Computed values

Within HSE06, a pair made of a vanadium-on-Si substitution and a vacancy on the C sublattice in 4H-carborundum (4H polytype, charge +1, spin 1, on the hexagonal site of C and the hexagonal site of Si, about C3v symmetry, nucleus: Si with 3 C at 1.86 Å, 2.95 Å from the atom with the most spin, mean of 3 alike) (remark: the isotropic part lacks core polarization) is found to have a ²⁹Si isotropic hf coupling (A_xx + A_yy + A_zz)/3 of 2.65 MHz and a ²⁹Si anisotropic HFCC A_aniso (A∥ = A_iso + 2A_aniso) of -1.91 MHz. In on Si's site next to Te on Si's site in diamond cubic Si (Fd-3m) (charge 0, spin 1/2, about C3v symmetry, nucleus: Si with 4 Si at 2.36 Å, 4.48 Å from the atom with the most spin, mean of 3 alike) was studied in PBEsol on HSE06 geometries (remark: the cell is far too small for this state; the isotropic part lacks core polarization), where its ²⁹Si isotropic hf coupling (A_xx + A_yy + A_zz)/3 equals -24.1 MHz and its ²⁹Si anisotropic HFCC A_aniso (A∥ = A_iso + 2A_aniso) equals 0.04 MHz.